Within PBE, ordered SrHf₀.₅Zr₀.₅O₃ (Pmna, No. 53) (remark: doubtful) is found to have an orientationally averaged effective hole mass (harmonic average) of 2.201 mₑ.
YLuAl2O6 (P-3m1) (+2% biaxial strain in the (0001) plane) was studied in HSE06@PBE, where its calculated energy band gap equals 5.23 eV.
Within PBE, a sheet of TiS2 is found to have a calculated energy band gap of 0.00 eV.
Within PBE+D3(BJ), TiSnS2Se2 (P3m1) is found to have a volume of 21.8 Å3/atom.
Within PBE, ordered Sr₀.₅Ba₀.₅RuO₃ (Fm-3m, No. 225) (-4.5% biaxial strain parallel to (001), zero out-of-plane strain) (remark: doubtful) is found to have a net spin moment of 0.11 μB/atom.
Within LDA, Mn2Fe3Co3 (Pmm2) (remark: doubtful: it includes the strain energy of another functional's geometry) is found to have a formation energy from the elements of -0.08 eV/atom.
Within PBE, a 2D slab of PbSe (biaxially strained in plane by -1.2%) is found to have a calculated direct gap Eg,dir of 1.192 eV.
Within r2SCAN, TiVO₄ (I-4m2, No. 119) (biaxial ε∥ = +1.2%, (001) plane) is found to have a net spin moment of 0.17 μB/atom.
Within LAK, ordered WNbS₃.₅Se₀.₅ (Pm, No. 6) (remark: doubtful: it includes the strain energy of another functional's geometry) is found to have a formation energy from the elements of -0.95 eV/atom.
Within PBE, PbSnSTe (R3m, No. 160) (at p = 1 GPa) is found to have a cell length a of 4.360 Å, a cell length c of 21.33 Å, a density of 6.888 g/cm3, a mean NN distance of 3.014 Å, a minimum first-shell distance around Sn of 2.966 Å and a largest Sn–ligand distance in the first coordination shell of 3.137 Å.
ordered CoGe₀.₂₅Si₀.₇₅ (P2₁, No. 4) (under uniaxial strain of +3.6% in the [010] direction) was studied in r2SCAN+rVV10, where its N(E) within ~0.4 eV of EF equals 0.465 states/eV per atom.
Within LDA, Al2PSb (R3m) (at 2 GPa) is found to have a calculated energy band gap of 0.42 eV.